* a regular Si-Si bond near the interface of SiO2 on Si0.75Ge0.25(001) strained to Si, 1.4 Å into the Si0.75Ge0.25 from interface 1, at a site bonded to 1 O + 3 Si: HISS (remark: one site in one model; shallow levels aren't counted) q (E_VBM ≤ EF ≤ E_CBM, Si0.75Ge0.25) 0.00 e
* Si dangling bond (backed by two Si and one Ge) with P in place of the Si near the interface of HfO2/SiO2 on Si0.75Ge0.25(001) strained to Si, Si0.75Ge0.25 side, 0.5 Å from interface 1, i.e. the upper (001) face of Si0.75Ge0.25 meeting SiO2: HSE06 (remark: one site in one model; shallow levels aren't counted) q (E_VBM ≤ EF ≤ E_CBM, Si0.75Ge0.25) 0.00 e